{"formula": "polar orthorhombic (Pca21) ZrO2 with Ge on 6.25% of the cation sites", "case": "(001) film at -2% biaxial strain, one quasi-random Zr30Ge2O64 cell", "xc": "r2SCAN+rVV10", "mean Bader charge on Ge atoms [e]": 2.53, "mean Bader charge on Zr atoms [e]": 2.69, "mean Bader charge on O atoms [e]": -1.34}
{"formula": "germanium-doped Hf0.5Zr0.5O2, monoclinic P21/c polymorph, 6.25% cation-site doping", "case": "polar-phase (001) in-plane lattice, ε∥ = -1%, this phase in its lowest-energy epitaxial orientation, single quasirandom Hf15Zr15Ge2O64 supercell", "xc": "r2SCAN+rVV10", "mean Bader charge on Ge atoms [e]": 2.52, "mean Bader charge on Hf atoms [e]": 2.72, "mean Bader charge on Zr atoms [e]": 2.68, "mean Bader charge on O atoms [e]": -1.34}